Calculated properties

[r²SCAN] rhombohedral LiNbO3 (R3c), LiNbO3-type, uniaxial tension along [10-11], other stress components relaxed (remark: the structure may change to another form before the highest stress; past the first instability in r2SCAN): minimum Li–O distance at maximum stress among atoms that are neighbors in the unstrained crystal = 2.02 angstrom, longest Li-O distance at maximum stress among pairs that are neighbours in the undeformed lattice = 3.34 angstrom, minimum Nb–O distance at maximum stress among atoms that are neighbors in the unstrained crystal = 1.81 angstrom, longest Nb-O distance at maximum stress among pairs that are neighbours in the undeformed lattice = 2.59 angstrom